HISS + one-dimensional multiphonon theory with HSE06 coupling gives Ag on Zn's site next to a vacancy of Zn in wurtzite ZnO in P63mc (net spin 1 μB at charge -2 and 0 μB at charge -3) (remark: the pair isn't bound at some charges; an unsure charge correction; such values missed their lab check badly, and real capture can be far faster) an electron capture cross section by direct multiphonon emission at room temperature for the defect in charge state -2 of 6.2e-18 cm².
r²SCAN on r²SCAN+rVV10 geometries gives an Al atom (in AlClHO; bonded to O and Cl, and to 2 O of the surface) of the adsorbed product of the step O-AlCl2* + H2O → O-AlCl(OH)* + HCl (earlier: AlCl3 monomer binds at O-H and loses Cl as HCl) on hydroxylated hexagonal La2O3(0001), with 10.0 OH per nm² (coverage 0.83 per nm²) (remark: one of several forms of this termination; the surface is metastable, as it has a lower form; the product may have lower forms; a little less sure, as it converged slowly) an atoms-in-molecules (AIM) charge on Al with the core vacancy present and its charge counted of 2.84 e and a core-hole-induced increase in the adsorbate's Bader electron count (overestimates CT) of 0.32.